When regular O site near the interface between amorphous In₃GaZn₂O₈ and amorphous Al₂O₃ on top of it (3.9 Å into the amorphous In3GaZn2O8 from interface 1, total charge +1, reaction: O-H → H on another O, sought towards the channel's middle) is calculated with HISS (remark: one path at one site in one model; may include a change elsewhere in the stack; the products have a lower arrangement; not checked against measurements), the reaction energy (final less initial state) is 0.19 eV.